Calculated properties

According to r²SCAN+rVV10, CsDyGeI6 in P312 has a Ge NQCC (absolute value) of 3.05 MHz, a maximum germanium nuclear quadrupole resonance (NQR) frequency of 0.509 MHz, a zz component of the I electric-field-gradient tensor in its principal axis system of -20.5 ×10²¹ V/m², an EFG asymmetry parameter η at the I site of 0.79, an I NQCC (absolute value) of 341 MHz and a maximum iodine nuclear quadrupole resonance (NQR) frequency of 93.2 MHz.

At the r²SCAN+rVV10 level, triclinic C16H15ClN2OS in P-1 shows a S NQCC (absolute value) of 33.7 MHz, a maximum sulfur nuclear quadrupole resonance (NQR) frequency of 18.6 MHz, a zz component of the Cl electric-field-gradient tensor in its principal axis system of 35.1 ×10²¹ V/m², an EFG asymmetry parameter η at the Cl site of 0.12, a Cl NQCC (absolute value) of 69.2 MHz and a maximum chlorine nuclear quadrupole resonance (NQR) frequency of 34.7 MHz.

At the r²SCAN+rVV10 level, monoclinic C12H12CoN10O2S2 in P21/c shows an O NQCC (absolute value) of 8.11 MHz, a maximum oxygen nuclear quadrupole resonance (NQR) frequency of 2.23 MHz, a zz component of the S electric-field-gradient tensor in its principal axis system of 21.2 ×10²¹ V/m², an EFG asymmetry parameter η at the S site of 0.07, a S NQCC (absolute value) of 35.5 MHz and a maximum sulfur nuclear quadrupole resonance (NQR) frequency of 17.8 MHz.

At the r2SCAN meta-GGA level, tetragonal La2Pt3ZnGe4 in P-4m2 shows a Zn NQCC (absolute value) of 9.65 MHz and a maximum zinc nuclear quadrupole resonance (NQR) frequency of 2.89 MHz.

At the r2SCAN meta-GGA level, tetragonal ZrTi2Co3 in P4/mmm shows a Ti NQCC (absolute value) of 3.21 MHz and a maximum titanium nuclear quadrupole resonance (NQR) frequency of 0.687 MHz.

At the r2SCAN meta-GGA level, rhombohedral Yb2MgRuO6 in R-3 shows a Ru NQCC (absolute value) of 93.5 MHz, a maximum ruthenium nuclear quadrupole resonance (NQR) frequency of 28.0 MHz, a zz component of the O electric-field-gradient tensor in its principal axis system of 5.43 ×10²¹ V/m², an EFG asymmetry parameter η at the O site of 0.35, an O NQCC (absolute value) of 3.36 MHz and a maximum oxygen nuclear quadrupole resonance (NQR) frequency of 0.985 MHz.

According to r2SCAN meta-GGA, hexagonal YAgIn in P63/mmc has an In NQCC (absolute value) of 348 MHz and a maximum indium nuclear quadrupole resonance (NQR) frequency of 58.0 MHz.

At the r2SCAN meta-GGA level, Ca2MgAu4Al3 in P-4m2 shows a Mg NQCC (absolute value) of 3.33 MHz and a maximum magnesium nuclear quadrupole resonance (NQR) frequency of 0.998 MHz.